First-principles data

crystal, symmetry, functional, result
tetragonal Na2Mn2OSe2, "I4/mmm, #139", r2SCAN, conduction-band density-of-states effective mass 2.1 m₀; effective density of states at the conduction band edge at 300 K 7.4e+19 cm^-3; energy offset of the next same-spin conduction band 0.28 eV; effective hole mass 1.1 m₀; valence-band density-of-states effective mass 4.1 m₀; effective density of states at the valence band edge at 300 K 2.1e+20 cm^-3
monoclinic RbDy(CO3)2, "C2/c, #15", r2SCAN, conduction-band density-of-states effective mass 1.3 m₀; effective density of states at the conduction band edge at 300 K 3.7e+19 cm^-3; energy separation to the next conduction band 0.21 eV; effective hole mass 3.8 m₀; valence-band density-of-states effective mass 5.4 m₀; effective density of states at the valence band edge at 300 K 3.1e+20 cm^-3
KYP2O7, Cmcm, r2SCAN, conduction-band density-of-states effective mass 0.52 m₀; effective density of states at the conduction band edge at 300 K 9.4e+18 cm^-3; energy separation to the next conduction band 0.76 eV; effective hole mass 3.5 m₀; valence-band density-of-states effective mass 4.1 m₀; effective density of states at the valence band edge at 300 K 2.1e+20 cm^-3
cubic Ca3Ti2Si3O12, "Ia-3d, #230", r2SCAN+U, conduction-band density-of-states effective mass 17 m₀; effective density of states at the conduction band edge at 300 K 1.8e+21 cm^-3; energy offset of the next same-spin conduction band 0.00 eV; effective hole mass 26 m₀; valence-band density-of-states effective mass 10 m₀; effective density of states at the valence band edge at 300 K 8.3e+20 cm^-3
triclinic Ag3FeF8, "P1, #1", r2SCAN+U, conduction-band density-of-states effective mass 4.4 m₀; effective density of states at the conduction band edge at 300 K 2.3e+20 cm^-3; energy offset of the next same-spin conduction band 0.28 eV; effective hole mass 1.5 m₀; valence-band density-of-states effective mass 3.3 m₀; effective density of states at the valence band edge at 300 K 1.5e+20 cm^-3
YAlF6, Fm-3m, r2SCAN, conduction-band density-of-states effective mass 0.63 m₀; effective density of states at the conduction band edge at 300 K 1.2e+19 cm^-3; energy separation to the next conduction band 0.81 eV; effective hole mass 4.4 m₀; valence-band density-of-states effective mass 19 m₀; effective density of states at the valence band edge at 300 K 2.1e+21 cm^-3
Ba2CaPd3O6, Fmmm, r2SCAN, conduction-band density-of-states effective mass 6.7 m₀; effective density of states at the conduction band edge at 300 K 4.4e+20 cm^-3; energy separation to the next conduction band 0.00 eV; effective hole mass 4.1 m₀; valence-band density-of-states effective mass 7.9 m₀; effective density of states at the valence band edge at 300 K 5.6e+20 cm^-3
C12H15CuN3O5, P-1, r2SCAN+rVV10, conduction-band density-of-states effective mass 11 m₀; effective density of states at the conduction band edge at 300 K 9.1e+20 cm^-3; energy offset of the next same-spin conduction band 0.59 eV; valence-band density-of-states effective mass 19 m₀; effective density of states at the valence band edge at 300 K 2e+21 cm^-3; ΔE to next VB (same spin) 0.42 eV
trigonal TlCaBiCl6, "P-31c, #163", r2SCAN+rVV10, conduction-band density-of-states effective mass 4.6 m₀; effective density of states at the conduction band edge at 300 K 2.5e+20 cm^-3; energy separation to the next conduction band 0.00 eV; effective hole mass 1.2 m₀; valence-band density-of-states effective mass 1.1 m₀; effective density of states at the valence band edge at 300 K 2.9e+19 cm^-3
orthorhombic ordered Hg0.5Cd0.5Se, "Pmn21, #31", r2SCAN+rVV10, conduction-band density-of-states effective mass 0.022 m₀; effective density of states at the conduction band edge at 300 K 8.4e+16 cm^-3; energy separation to the next conduction band 2.78 eV; effective hole mass 0.67 m₀; valence-band density-of-states effective mass 1.2 m₀; effective density of states at the valence band edge at 300 K 3.4e+19 cm^-3
rhombohedral Mg2In3TiS8, "R-3m, #166", r2SCAN, conduction-band density-of-states effective mass 1.0 m₀; effective density of states at the conduction band edge at 300 K 2.6e+19 cm^-3; energy offset of the next same-spin conduction band 0.00 eV; exchange splitting between the conduction band minima of the two spin channels 0.19 eV; effective hole mass 7.4 m₀; valence-band density-of-states effective mass 7.7 m₀
CsPbCrCl6, P312, r2SCAN+U+rVV10, conduction-band density-of-states effective mass 10 m₀; effective density of states at the conduction band edge at 300 K 8.5e+20 cm^-3; energy offset of the next same-spin conduction band 0.00 eV; valence-band density-of-states effective mass 20 m₀; effective density of states at the valence band edge at 300 K 2.2e+21 cm^-3; ΔE to next VB (same spin) 0.06 eV